1. Bi4As2S3 (P-3m1, No. 164), holes: HSE06 + SOC maximum power factor divided by relaxation time at 600 K with a Seebeck coefficient magnitude of at least 100 μV/K 24 ×10¹⁰ W/(m K² s)
2. Ga2AuPd6 (Fmmm, No. 69), 197Au Mössbauer spectrum: r2SCAN Au quadrupole splitting -0.58 mm/s, electric field gradient Vzz at Au -5.45 ×10²¹ V/m², (Vxx − Vyy)/Vzz at the Au site 0.24
3. Ru4CrTi5 (P4/mmm, No. 123): r2SCAN + SOC magnetocrystalline anisotropy K -0.035 MJ/m³, magneto-crystalline anisotropy energy E_MCA -0.031 meV per magnetic atom
4. AgBiF4 (P4/mmm), interstitial H, in the growth that favours it most: r2SCAN with HSE06 band edges defect formation energy E^f for a mid-gap Fermi level 1.25 eV
5. Pd9Mn2Mg (P4/mmm, No. 123): r2SCAN + SOC magnetocrystalline anisotropy K -0.36 MJ/m³, magneto-crystalline anisotropy energy E_MCA -0.20 meV per magnetic atom
6. I-42d ZnGeAs2(110) on F-43m SiGe(110): r2SCAN+rVV10 with dielectric-dependent hybrid r2SCAN band edges (remark: not checked against measurements) valence band offset (film relative to the substrate) -0.18 eV, conduction band offset (film relative to the substrate) -0.22 eV
7. LiNa3P2O7 (C2221, No. 20), holes: r2SCAN + SOC (remark: The holes are so heavy that they may hop rather than move in bands, which the calculation assumes) peak relaxation-time-normalized power factor at 300 K 6.9 ×10¹⁰ W/(m K² s)
8. hexagonal WS2 (0001)/cubic PbSe (111) heterojunction: r2SCAN+rVV10 with HSE06 band edges (remark: this method missed its lab check) conduction band offset (film relative to the substrate) 0.24 eV